| compound | system | method | remark | result |
|---|---|---|---|---|
| gaseous Cr(PF3)⁻ | sextet, anion of: (trifluorophosphine)chromium | B2GP-PLYP-D3(BJ)//ωB97X-D3(BJ) | the quartet is spin-contaminated, so the true gap may differ much | electronic spin-state splitting E_quartet − E_sextet 0.46 eV |
| amorphous InGaZnO4 surface with an OH density of 6.9 nm⁻² | tetrakis(dimethylamido)hafnium adsorbed on a full inhibitor layer of aniline (bound by aniline + OH* → C6H6N* + H2O; 4.3 per nm²), less one molecule per cell,, at a gas pressure of 10 Pa, in a 1.16 nm² simulation cell | transition-state theory on optB88-vdW//r2SCAN+rVV10 | not checked against measurements; one patch of a glass that a learned potential made; the slab has a lower form; with estimated vibrations | common logarithm of the fraction of sites occupied by the intact molecule at equilibrium at 250 °C, disregarding reactions -4.8 |